{"compound": "monoclinic strontium magnesium arsenide Sr2Mg2As3", "space_group": "C2/m", "system": "free holes", "method": "HSE06 + SOC", "S at carrier concentration 1e+18 cm⁻³ and T = 900 K [uV/K]": 534, "S at carrier concentration 1e+19 cm⁻³ and T = 900 K [uV/K]": 414, "S at carrier concentration 1e+20 cm⁻³ and T = 900 K [uV/K]": 219, "S at carrier concentration 1e+21 cm⁻³ and T = 900 K [uV/K]": 44}